{"formula": "THF-loss channel leading to W(CO)5⁻ in gas-phase DEA to W(CO)5·THF", "case": "thf: tetrahydrofuran", "xc": "B2GP-PLYP-D3(BJ)//ωB97X-D3(BJ)", "remark": "not checked against measurements", "0 K thermochemical threshold energy [eV]": -0.71}